Task: estimate the MACE-MPA-0+D3(BJ) (machine-learned potential) result for rhombohedral tungsten disulfide (+6.75% shear strain between [11-20] and [0001]).
Answer: energy relative to the unstrained cell 3.468 meV/atom and shear stress 1.030 GPa

Task: estimate the LAK result for PbCdSn2Se4 in Pmmm (+1.12% shear strain between [100] and [010]).
Answer: energy relative to the unstrained cell 0.205 meV/atom and shear stress 0.196 GPa

Task: estimate the PET-OMAD-S (machine-learned potential) result for ordered Ge0.375Si0.625 in R3m (+0.8% uniaxial strain along [0001]).
Answer: energy relative to the unstrained cell 0.556 meV/atom and uniaxial stress, positive in tension 1.086 GPa

Task: estimate the PET-OMat-S (machine-learned potential) result for ordered Sn0.25Si0.25Ge0.5 in Fmm2 (+4.5% biaxial strain in the (010) plane, other dimensions held).
Answer: energy relative to the unstrained cell 38.74 meV/atom and mean in-plane stress, positive in tension 4.545 GPa

Task: estimate the SevenNet-l3i5+D3(BJ) (machine-learned potential) result for MgHg3SSe2Te in Cm (-1.2% biaxial strain in the (100) plane).
Answer: energy relative to the unstrained cell 1.783 meV/atom and mean in-plane stress, positive in tension -0.825 GPa

Q: What does OFR2 give for β-tellurium trioxide (+1% uniaxial strain along [0001])?
A: The energy relative to the unstrained cell is 0.707 meV/atom and the uniaxial stress, positive in tension is 1.911 GPa.

Task: estimate the MACE-MPA-0 (machine-learned potential) result for C11b Cr2Al in I4/mmm (-0.8% biaxial strain in the (110) plane).
Answer: energy relative to the unstrained cell 1.646 meV/atom and mean in-plane stress, positive in tension -2.595 GPa

Q: What does PBEsol give for delafossite copper aluminum oxide in R-3m (+3% biaxial strain in the (10-10) plane)?
A: The energy relative to the unstrained cell is 24.30 meV/atom and the mean in-plane stress, positive in tension is 12.64 GPa.

Task: estimate the GFN1-xTB (tight binding) result for 8H-SiC in P63mc (+1% biaxial strain in the (0001) plane).
Answer: energy relative to the unstrained cell 3.404 meV/atom and mean in-plane stress, positive in tension 4.761 GPa

Task: estimate the PBEsol result for cubic CsYbCl3 (+2.4% uniaxial strain along [110]).
Answer: energy relative to the unstrained cell 1.785 meV/atom

Q: What does r²SCAN give for BeCdSe2 in P-4m2 (+0.5% biaxial strain in the (001) plane)?
A: The energy relative to the unstrained cell is 0.202 meV/atom and the mean in-plane stress, positive in tension is 0.393 GPa.

Task: estimate the Tersoff (force field) result for α-cristobalite SiO2 in P41212 (+1% biaxial strain in the (001) plane, other dimensions held).
Answer: energy relative to the unstrained cell 1.167 meV/atom and mean in-plane stress, positive in tension 1.228 GPa

Q: What does r²SCAN give for ZrRu2Si in Fm-3m (-2% uniaxial strain along [001])?
A: The energy relative to the unstrained cell is 7.025 meV/atom and the uniaxial stress, positive in tension is -7.623 GPa.

Q: What does PBEsol give for InAl3N3As in R3m (+1.5% biaxial strain in the (0001) plane) (remark: doubtful)?
A: The energy relative to the unstrained cell is 3.486 meV/atom.

Task: estimate the bond-order (force field) result for ordered Cd0.75Zn0.25Te in Amm2 (-1.5% uniaxial strain along [100]).
Answer: energy relative to the unstrained cell 1.073 meV/atom and uniaxial stress, positive in tension -0.706 GPa

Task: estimate the MACE-MPA-0 (machine-learned potential) result for NiW3B4 in Cm (+5.4% shear strain between [100] and [010]).
Answer: energy relative to the unstrained cell 13.52 meV/atom and shear stress 8.094 GPa

Q: What does PET-OMAD-S (machine-learned potential) give for ordered Ga0.5Al0.5P in P-4m2 (+1% biaxial strain in the (001) plane)?
A: The energy relative to the unstrained cell is 1.478 meV/atom and the mean in-plane stress, positive in tension is 1.162 GPa.

Task: estimate the vdW-DF3-opt2 result for In4AsPSb2 in Cm (+1.2% shear strain between [010] and [100]).
Answer: energy relative to the unstrained cell 0.245 meV/atom and shear stress 0.211 GPa

Q: What does PBEsol give for In5NP2As2 in R3m (-0.8% biaxial strain in the (0001) plane)?
A: The energy relative to the unstrained cell is 1.206 meV/atom and the mean in-plane stress, positive in tension is -1.006 GPa.

Q: What does r²SCAN give for ordered AlAs0.4P0.6 in R3m (+1.5% biaxial strain in the (0001) plane)?
A: The energy relative to the unstrained cell is 5.574 meV/atom and the mean in-plane stress, positive in tension is 2.715 GPa.

Q: What does r²SCAN+D4 give for Ba4SeTe3 in Pmmm (-2.4% biaxial strain in the (001) plane)?
A: The energy relative to the unstrained cell is 16.69 meV/atom and the mean in-plane stress, positive in tension is -1.674 GPa.

Q: What does rVV10 give for PdTeO3 in P21/m (-1% biaxial strain in the (001) plane)?
A: The energy relative to the unstrained cell is 0.451 meV/atom and the mean in-plane stress, positive in tension is -0.469 GPa.

Task: estimate the r²SCAN result for thorium dioxide in Fm-3m (-1.5% uniaxial strain along [111]).
Answer: energy relative to the unstrained cell 2.256 meV/atom and uniaxial stress, positive in tension -3.165 GPa

Q: What does r²SCAN give for BeAg2GeTe3Se in P1 (+3% biaxial strain in the (001) plane, other dimensions held)?
A: The energy relative to the unstrained cell is 15.58 meV/atom and the mean in-plane stress, positive in tension is 2.845 GPa.

Q: What does PBEsol give for aluminum nitride (-1.6% biaxial strain in the (11-20) plane)?
A: The energy relative to the unstrained cell is 6.630 meV/atom and the mean in-plane stress, positive in tension is -6.245 GPa.

Task: estimate the r²SCAN+D3(BJ) result for ilmenite-type magnesium metagermanate in R-3 (-2% uniaxial strain along [0001]).
Answer: energy relative to the unstrained cell 3.521 meV/atom and uniaxial stress, positive in tension -5.879 GPa

Q: What does PBEsol give for tetragonal lead titanate in P4mm (-0.75% uniaxial strain along [110])?
A: The energy relative to the unstrained cell is 0.244 meV/atom and the uniaxial stress, positive in tension is -0.957 GPa.

Q: What does PET-OMAD-S (machine-learned potential) give for rock-salt cadmium oxide (-0.8% biaxial strain in the (001) plane)?
A: The energy relative to the unstrained cell is 1.060 meV/atom and the mean in-plane stress, positive in tension is -1.687 GPa.

Q: What does MACE-MPA-0 (machine-learned potential) give for Cu3Au-type MnPt3 (+2% biaxial strain in the (111) plane)?
A: The energy relative to the unstrained cell is 13.91 meV/atom and the mean in-plane stress, positive in tension is 6.872 GPa.

Q: What does PBEsol give for CaSn2S3 in I4/mmm (+1.5% uniaxial strain along [100])?
A: The energy relative to the unstrained cell is 1.216 meV/atom and the uniaxial stress, positive in tension is 1.112 GPa.

Q: What does PBEsol give for dipotassium ditelluride in Pbam (-2.4% biaxial strain in the (001) plane)?
A: The energy relative to the unstrained cell is 4.295 meV/atom and the mean in-plane stress, positive in tension is -0.874 GPa.

Q: What does PBEsol give for HgBe3S3Se in R3m (+1% uniaxial strain along [11-20])?
A: The energy relative to the unstrained cell is 0.532 meV/atom and the uniaxial stress, positive in tension is 0.983 GPa.